{"compound": "interstitial Ru in amorphous TiSi2O6", "system": "q = 0, ensemble mean over amorphous models, lowest-energy site in each", "method": "r²SCAN", "remark": "this method missed its lab check; a learned potential made the glass", "minimum interatomic distance to Ru [Å]": 2.02}